Formula & Case & Functional & Remark & Result \\
\hline
interstitial Ta in amorphous Ti$_{42}$C$_{17}$N$_{41}$ & geometry-optimized from the largest cavities, site average & PBEsol on r2SCAN geometries & the same calculation in r2SCAN missed its lab check; a learned potential made the glass; some hops don't start from their lowest state; single hops understate the barrier to diffusion & smallest single-jump activation barrier 1.09 eV; saddle-point energy of the lowest-barrier hop relative to bulk Ta 0.26 eV \\
interstitial V in amorphous W$_2$N & geometry-optimized from the largest cavities, site average & PBEsol on r2SCAN geometries & the same calculation in r2SCAN missed its lab check; a learned potential made the glass; the glass settled further at some sites; single hops understate the barrier to diffusion & smallest single-jump activation barrier 1.19 eV; saddle-point energy of the lowest-barrier hop relative to bulk V 0.22 eV \\